With DD-RSH-CAM, we obtain for tetragonal CsKNa2Te2 (P4mm, no. 99) a computed VBM–CBM gap of 3.30 eV.
Calculations on rhombohedral La4In3Ga (R-3m, no. 166) with r2SCAN+SOC yield a computed VBM–CBM gap of 0.00 eV.
Calculations on Rb2KTlI4 (P2/m) (+2.4% uniaxial strain along [100]) with LAK yield a computed direct band gap of 3.920 eV.
With PBEsol+D3(BJ), we obtain for cubic Cu3N (Pm-3m, no. 221) a lowest optical phonon frequency at Γ (imaginary shown as negative) of -50.54 1/cm.
Calculations on orthorhombic MgH2 (Pnma, no. 62) with PET-OMAD-S (machine-learned potential) yield a formation energy of -0.15 eV per atom. Measurements on MgH2 (P42/mnm) find a formation enthalpy of -74 kJ/mol (from hydrogen-saturated metal and H2 gas, van't Hoff plot).
With r2SCAN meta-GGA, we obtain for trigonal Li2SrTe2 (P-3m1, no. 164) a computed direct band gap of 3.531 eV.
Calculations on tetragonal NiCu2Pt (P4/mmm, no. 123) with HISS yield a density of states within about 0.2 eV of the Fermi energy of 0.429 states/eV per atom and a mean carrier speed at the Fermi energy of 6.644 10⁵ m/s.
Calculations on cubic ScPdNiIn (F-43m, no. 216) with MACE-MPA-0 (machine-learned potential) yield a lowest optical phonon frequency at Γ (imaginary shown as negative) of 95.36 1/cm.
Calculations on MnPt5 (Cmmm) with r2SCAN meta-GGA (remark: without LO-TO splitting) yield a maximum zone-center phonon frequency (no LO-TO splitting) of 215 1/cm.
Calculations on orthorhombic Hg3CdSe2Te2 (Pmm2, no. 25) with Stillinger-Weber (force field) yield a Hill shear modulus of 17.92 GPa, a VRH-averaged elastic modulus E of 47.66 GPa, a Poisson's ratio ν_H in the Hill approximation of 0.330, a longitudinal sound velocity v_l (polycrystalline) of 3.047 km s⁻¹, a transverse wave speed c_T in a polycrystalline solid of 1.536 km s⁻¹ and a Debye temperature from elastic constants of 163.6 K.
With r2SCAN meta-GGA, we obtain for rhombohedral Hf3Sb2 (R-3m, no. 166) a V/N of 24.1 A^3/atom.
Calculations on TaCoCu4 (F-43m) with DFT (PBEsol) yield a Poisson's ratio ν_H in the Hill approximation of 0.329, a longitudinal sound velocity v_l (polycrystalline) of 5.280 km s⁻¹, a transverse wave speed c_T in a polycrystalline solid of 2.668 km s⁻¹ and a Debye temperature from elastic constants of 388.4 K.